Simulation summary

TaS2, neutral Ta vacancy defect in a sheet, sulfur-rich, 36 atoms/cell / optB88-vdW (remark: doubtful: it includes the strain energy of another functional's geometry) / defect formation energy: -0.5 eV
trigonal ZrTa5C6 (P-3m1, trigonal), neutral Zr vacancy defect, 48-atom cell, chemical potentials of the pure elements / r2SCAN+D3(BJ) / defect formation energy: 6.1 eV
rhombohedral ZrTa4C5 (R-3m, rhombohedral), neutral Zr-on-Ta antisite (site 2 of 2), 40-atom cell, chemical potentials of the pure elements / GGA-PBEsol / defect formation energy: -0.5 eV
V (Im-3m), neutral V vacancy, 32-atom cell, from the pure elements / LAK (remark: doubtful: it includes the strain energy of another functional's geometry) / defect formation energy: 2.3 eV; vs lab value: V (bcc, Im-3m): vacancy formation energy = 2.2 eV
α-quartz SiO2 (P3121), neutral Li interstitial, 27-atom cell, Si-rich / PBE+D4 / defect formation energy: 1.6 eV
rhombohedral TiSn3S8 (R-3m, rhombohedral), neutral interstitial Ti, 24-atom cell, chemical potentials of the pure elements / SCAN (remark: doubtful: it includes the strain energy of another functional's geometry) / defect formation energy: -2.3 eV
monoclinic GeSi2 (C2/m, monoclinic), neutral Si vacancy defect (next to 2 Ge and 2 Si), germanium-rich, 36 atoms/cell / RPBE (remark: doubtful: it includes the strain energy of another functional's geometry) / defect formation energy: 2.7 eV
monoclinic AlBNAs (Cm, monoclinic), neutral H interstitial, biaxial ε∥ = -1.5%, (10-10) plane in the ordered lattice's basis, cell size 36 atoms, μi at pure-element values / r²SCAN (remark: doubtful: it includes the strain energy of another functional's geometry) / defect formation energy: 1.0 eV
cubic ZrCo2 (Fd-3m, cubic), neutral Zr vacancy defect, zirconium-rich, 24 atoms/cell / LDA (remark: doubtful: it includes the strain energy of another functional's geometry) / defect formation energy: 2.3 eV
rock-salt RbH (Fm-3m), neutral H vacancy, 32-atom cell, H-rich / PET-OMat-S (machine-learned potential) / defect formation energy: 0.9 eV
HfZr3O8 (Pmm2), neutral O vacancy (site 1 of 6), 24-atom cell, from the pure elements / GGA-PBEsol / defect formation energy: 6.1 eV
monoclinic TaAs2 (C2/m, monoclinic), neutral Ta vacancy defect, arsenic-rich, 36 atoms/cell / PET-MAD-S 1.6 (machine-learned potential) / defect formation energy: 2.3 eV